Calculated properties

H_i in La2O4 [C2/m, no. 12] was studied in HSE, where its transition level above valence band (+1/-1) equals 1.75 eV and its transition level below conduction band (+1/-1) equals 3.53 eV.

Zr_Pr in NaPrSe2O8 [P-1, no. 2] was studied in r2SCAN with HSE06 band edges, where its zero phonon line (hole capture at charge -1) equals 2.92 eV, its relaxation energy (hole capture at charge -1) equals 1.45 eV, its mean phonon energy (hole capture at charge -1) equals 50 meV, its lower bound on the Huang Rhys factor (hole capture at charge -1) equals 29.2, its classical barrier to nonradiative capture (hole capture at charge -1) equals 0.38 eV and its emission peak if radiative (hole capture at charge -1) equals 1.48 eV.